According to r2SCAN+rVV10, PbGeTe₂ (space group R3̄m, No. 166) has a calculated least direct gap of 0.77 eV.
At the DFT-HSE06 level, CeAc₂O₄F₂ (space group P3̄m1, No. 164) shows a calculated band gap of 3.49 eV.